DFT results

Task: estimate the DFT (r2SCAN) result for lithium orthothioborate (Li3BS3) (Pnma, #62).
Answer: calculated band gap 3.47 eV

Task: estimate the DFT (r2SCAN) result for Be2BaN2 (I4/mcm, #140).
Answer: Fröhlich α (electrons) 1.45, electron polaron binding energy 79 meV, electron polaron effective mass 0.62 m_e and effective LO phonon energy ħω_LO 53 meV

Task: estimate the DFT (r2SCAN) result for Sc3AlN (Pm-3m).
Answer: energy below which phonons contribute half of the electrical resistivity at 77 K 25 meV

Q: What does r2SCAN+rVV10 give for NiP2S6 (C2, #5)?
A: The ω_max is 588 cm⁻¹, the highest long-wavelength LO phonon frequency ωLO is 588 cm⁻¹, the average phonon frequency is 278 cm⁻¹, the Debye temperature ΘD based on the mean phonon frequency ⟨ω⟩ is 534 K, the max. phononic bandgap width is 98 cm⁻¹ and the vibrational energy at 0 K is 51.8 meV/atom.